First-principles data

Q: What does HISS give for H at an interstitial site in amorphous In-Ti oxide (In:Ti = 5:1 at. ratio) (Fermi level at the conduction band edge, relative to ½H2) (remark: a learned potential made the glass; not checked against measurements; single trapped electrons weren't searched, and may be lower in hybrids)?
A: The σ(E_f) over sites, q = +1 is 0.30 eV and the σ(E_form) over sites (q = -1, hydride only at q = -1) is 0.31 eV.

Q: What does r2SCAN on r2SCAN+rVV10 geometries give for intact adsorbed Co(CO)3(NO) on hydroxylated monoclinic HfO2(-111), with 2.3 terminal OH and 2.3 bridging OH per nm² (coverage 0.76 per nm²) (remark: a bond of the surface opens)?
A: The adsorbate-induced vacuum level shift relative to the adsorbate-free surface is 0.32 eV.

Q: What does r2SCAN+rVV10 give for strontium-doped Hf0.5Zr0.5O2 in the polar Pca2_1 phase, Sr on 3.12% of cation sites with compensating V_O on 1.56% of O sites (ε = -3% (biaxial), (111) film, Zr16Hf15SrO63 SQS supercell, uniform P reversal along the tetragonal-mediated path) (remark: the tetragonal structure is distorted)?
A: The average displacement of the anions with respect to the cations is 0.540 Å and the average effective charge carried by an anion during switching is -1.97 e.

Q: What does PW6B95-D3(BJ)//ωB97X-D3(BJ) give for the protonolysis reaction SiBr4(g) + PH3(g) → PH2SiBr3(g) + HBr(g) (remark: the same calculation in ωB97M-V missed its lab check on activation energies)?
A: The activation enthalpy at 298 K relative to the separated reactants on the singlet surface is 137.9 kJ mol⁻¹.

Task: estimate the PBEsol on HSE06 geometries result for a complex of N at the O position and Al at the Hf position in ordered Hf0.5Zr0.5O2 (#7) (polar orthorhombic phase, Hf and Zr in alternate (001) planes, charge +1, spin 1/2, on the O site with 2 Hf and 1 Zr at a mean 2.11 Å, about C1 symmetry, nucleus: Al with 4 O at 1.81 to 2.00 Å and 1 N at 1.93 Å, part of the defect, 1.93 Å from the atom with the most spin).
Answer: quadrupole coupling constant CQ(²⁷Al) -9.68 MHz and Voronoi spin population of the atom -0.003 electrons

Q: What does DD-r2SCAN give for vanadium (V, which isn't a vacancy) on Ge's site in rutile GeO2 (P42/mnm) (in its lowest form at each charge) (remark: not checked against measurements)?
A: The relaxation volume for q = +1, EF at the VBM is 1.2 Å³, the relaxation volume in charge state +1 with the Fermi level at the conduction band minimum is 9.5 Å³, the dE_f/dε_∥ ((001) biaxial strain, tension positive, charge state +1, EF = E_VBM) is -44 meV/% and the strain coefficient of the formation energy for uniaxial stress along [100], tension positive, charge state q = +1, EF = VBM is -11 meV/%.

Task: estimate the LAK on r2SCAN geometries result for an O atom (bonded to 3 Ga at 1.87 to 1.96 Å) in amorphous GaZnO_x (Ga/Zn = 2/1) (quenched structure 4, no defects) (remark: such values missed their lab check; a learned potential made the glass).
Answer: NQCC C_Q for ¹⁷O 4.97 MHz

Task: estimate the r²SCAN result for a freestanding 0.91-nm-thick (010)-oriented thin film of titanium monosilicide (TiSi) (#62) (5-monolayer film, J ∥ [100], 300 K) (remark: not checked against measurements; very sensitive to the Fermi level).
Answer: G_ball/W 1.39 G₀/nm, ballistic conductance per unit cross-sectional area 0.119 ×10¹⁵ S/m², conductance per unit cross section relative to bulk in the ballistic limit 0.498 and ratio of electrical conductivity to that of the bulk for a common constant relaxation time 0.232

Q: What does RPBE on rescaled r2SCAN geometries give for an excess argon atom in a-Ti35Al15N50 (in one cell, at the highest saddle of the easiest endless path, with nearby atoms Ti 2.32, N 2.44, Al 2.51, N 2.52, N 2.57, Ti 2.59, Al 2.61 Å away, without zero-point energy) (remark: not checked against measurements; a cell of the glass isn't fully settled; the settled glass's own saddles weren't calculated, which makes the barrier unsure; an unconverged hop may be higher; for H in metallic glasses such barriers are mostly above the measured ones; a learned potential made the glass)?
A: The permeation activation energy E_perm per argon atom, from the gas phase is 7.31 eV.

Q: What does r²SCAN give for a vacant arsenic site near the boundary between the Al2O3 overlayer and gallium-terminated GaAs(001) (4.7 Å into the GaAs from interface 1, the upper cation-terminated (001) face of GaAs against Al2O3, at a site bonded to 4 Ga, Fermi level at the VBM of GaAs, against grey As) (remark: one site in one model; a nearby site is lower; a lower state of another sort isn't counted; not checked against measurements)?
A: The formation energy of the defect with charge q = +3 is 3.90 eV.

Task: estimate the r²SCAN result for mode I cleavage on (0001) in IrAl3 (#194) (isotypic with Na3As, fracture between layers 1.24 Å apart, Al exposed on both fracture faces) (remark: r2SCAN probably overstates the clean faces' magnetism).
Answer: traction at a rigid opening displacement of 0.15 Å 13.4 GPa, traction at a rigid opening displacement of 0.3 Å 20.3 GPa, traction at a rigid opening displacement of 0.45 Å 23.4 GPa, traction at a rigid opening displacement of 0.56 Å 24.0 GPa, traction at a rigid opening displacement of 0.6 Å 24.0 GPa and traction at a rigid opening displacement of 0.8 Å 21.9 GPa

Q: What does rev-vdW-DF2 give for a single indium adatom on bare TiN(111) ending in Ti (remark: the same calculation in r2SCAN+rVV10 missed its lab check on barriers; the search for paths was incomplete; the program warned about an electronic state)?
A: The Ed (hopping, easiest direction) is 0.094 eV.